## Ni2In2Sb (nickel indium antimonide) (P-3m1, no. 164), in the Au2In2Sb lattice
WC results
near-Fermi-level density of states (DOS, window half-width ≈ 0.2 eV): 0.624 states/eV per atom

## MgPtNiAl (F-43m)
HISS results
near-Fermi-level density of states (DOS, window half-width ≈ 0.2 eV): 0.337 states/eV per atom
Fermi-surface average of vF: 9.389 10⁵ m/s

## TaMoPtNi (Pmmm)
HSEsol results
near-Fermi-level density of states (DOS, window half-width ≈ 0.2 eV): 0.497 states/eV per atom
Fermi-surface average of vF: 5.030 10⁵ m/s

## AgBaGe2Si (I4mm, no. 107)
DFT (r2SCAN) results
near-Fermi-level density of states (DOS, window half-width ≈ 0.2 eV): 0.219 states/eV per atom
direction-averaged ωp: 4.974 eV
in-plane Drude plasma frequency: 5.894 eV
direction-averaged ρλ: 20.50 10⁻¹⁶ Ω m²
basal-plane resistivity scaling figure of merit (ρ0λ): 15.20 10⁻¹⁶ Ω m²

## Cu3Ge2Sc3Si (P-62m, no. 189)
hybrid DFT (HSE06) results
near-Fermi-level density of states (DOS, window half-width ≈ 0.2 eV): 0.108 states/eV per atom

## SnMo2CGe2 (I-4m2)
hybrid DFT (HSE06) results
near-Fermi-level density of states (DOS, window half-width ≈ 0.2 eV): 0.410 states/eV per atom

## C2NTi3 (I4/mmm, no. 139)
r2SCAN+rVV10+SOC results
near-Fermi-level density of states (DOS, window half-width ≈ 0.2 eV): 0.248 states/eV per atom

## V-Cu-Al compound VCuAl2 (P4/mmm, no. 123), in the VPtAl2 lattice
DFT-PBEsol results
near-Fermi-level density of states (DOS, window half-width ≈ 0.2 eV): 0.463 states/eV per atom
Fermi-surface average of vF: 3.571 10⁵ m/s
direction-averaged ωp: 3.974 eV
in-plane Drude plasma frequency: 3.809 eV
ωp ∥ c: 4.285 eV
direction-averaged ρλ: 16.56 10⁻¹⁶ Ω m²

## Ca-Pt-Ag compound CaPt4Ag (F-43m, no. 216)
WC results
near-Fermi-level density of states (DOS, window half-width ≈ 0.2 eV): 0.582 states/eV per atom

## Ca-Rh-Pt compound Ca2RhPt3 (R-3m, no. 166)
SCAN+rVV10 results
near-Fermi-level density of states (DOS, window half-width ≈ 0.2 eV): 0.389 states/eV per atom

## Ag3BiSe4 (silver bismuth selenide) (P-43m, no. 215)
WC results
near-Fermi-level density of states (DOS, window half-width ≈ 0.2 eV): 0.608 states/eV per atom

## Nb-Ta-W compound NbTa2W3 (P-3m1, no. 164)
WC results
near-Fermi-level density of states (DOS, window half-width ≈ 0.2 eV): 0.750 states/eV per atom

## Hf2Sb (I4/mmm)
DFT-PBEsol results
near-Fermi-level density of states (DOS, window half-width ≈ 0.2 eV): 0.820 states/eV per atom
Fermi-surface average of vF: 3.365 10⁵ m/s
direction-averaged ωp: 3.927 eV
in-plane Drude plasma frequency: 3.488 eV
ωp ∥ c: 4.683 eV
direction-averaged ρλ: 13.35 10⁻¹⁶ Ω m²

## TaMoCo4 (F-43m)
MS-PBEl results
remark: doubtful: a missing or small moment may come from starting with too little spin, or none
near-Fermi-level density of states (DOS, window half-width ≈ 0.2 eV): 1.587 states/eV per atom

## HfZr2 (P6/mmm), -1% biaxial strain in the (0001) plane
r2SCAN+SOC results
near-Fermi-level density of states (DOS, window half-width ≈ 0.2 eV): 0.685 states/eV per atom
Fermi-surface average of vF: 3.922 10⁵ m/s
total energy per atom referenced to zero strain: 3.477 meV atom⁻¹
⟨σ∥⟩ (tension positive): -2.489 GPa

## CaCo2O6 (calcium cobalt oxide) (P-31m, no. 162), uniaxial strain ∥ [11-20]: +2.25%
PBEsol+SOC results
near-Fermi-level density of states (DOS, window half-width ≈ 0.2 eV): 0.536 states/eV per atom
maximum spin magnetic moment on a single atom: 1.094 Bohr magnetons
magnitude of the largest atomic orbital magnetic moment: 0.035 Bohr magnetons

## Ba-Ca compound Ba3Ca (P-6m2, no. 187)
DFT (LDA) results
near-Fermi-level density of states (DOS, window half-width ≈ 0.2 eV): 1.438 states/eV per atom

## La-Rh-Ga compound LaRh3Ga2 (P6/mmm, no. 191)
DFT (r2SCAN) results
remark: doubtful
near-Fermi-level density of states (DOS, window half-width ≈ 0.2 eV): 0.557 states/eV per atom

## CoPt8 (I4/mmm), at 10 GPa
DFT-PBEsol results
remark: doubtful: two programs disagree under PBEsol
near-Fermi-level density of states (DOS, window half-width ≈ 0.2 eV): 1.318 states/eV per atom

## Mg-Li-Cu-Zn compound MgLiCuZn (F-43m, no. 216)
SCAN results
near-Fermi-level density of states (DOS, window half-width ≈ 0.2 eV): 0.291 states/eV per atom
Fermi-surface average of vF: 11.45 10⁵ m/s

## delta-AuSn, uniaxial strain ∥ [0001]: +0.5%
hybrid DFT (HSE06) results
near-Fermi-level density of states (DOS, window half-width ≈ 0.2 eV): 0.325 states/eV per atom
Fermi-surface average of vF: 11.46 10⁵ m/s
total energy per atom referenced to zero strain: 0.155 meV atom⁻¹
uniaxial stress σ (positive in tension): 0.631 GPa

## molybdenum (Mo) (P6/mmm, no. 191)
PBEsol+SOC results
near-Fermi-level density of states (DOS, window half-width ≈ 0.2 eV): 1.320 states/eV per atom
Fermi-surface average of vF: 4.021 10⁵ m/s

## Zr3C2N (I4/mmm)
hybrid DFT (HSE06) results
near-Fermi-level density of states (DOS, window half-width ≈ 0.2 eV): 0.164 states/eV per atom

## MgScIrPt (F-43m)
DFT-PBEsol results
remark: doubtful
near-Fermi-level density of states (DOS, window half-width ≈ 0.2 eV): 0.326 states/eV per atom